Calculated properties

We ran GAM on Ga2Al4AsP5 [P3m1] and found that its heat of formation is -0.09 eV atom⁻¹.
When W4S2Te3Se3 [Pm, #6] is calculated with HSE06 hybrid DFT, the computed lowest direct band-gap energy E_dir is 1.543 eV.